1. cubic C [Fd-3m], H<sub>i</sub>, 1×10²⁰ cm⁻³ of defects in the -1 charge state, neglecting phonon-carrier scattering: HSE06 (partly with r2SCAN force constants) + T-matrix and Boltzmann transport (remark: the same calculation in r2SCAN missed its lab check on dopants that give free carriers; from a small supercell, whose images affect the defect strongly) lattice thermal conductivity κ<sub>L</sub> at 300 K with the defect modeled as a massless force-constant perturbation 1200 W/m·K
2. hcp Pb [P6<sub>3</sub>/mmc]: PBEsol + Boltzmann transport (remark: the phonons aren't converged; the lattice has imaginary phonons at 295 K in one or more functionals; the mean free path is too short for Boltzmann transport to be reliable) ρ<sub>a</sub>(673 K), phonon-limited 35.5 micro-ohm cm, ρ<sub>c</sub>(673 K), phonon-limited 30.5 micro-ohm cm, directionally averaged electron-phonon resistivity at 673 K 33.7 micro-ohm cm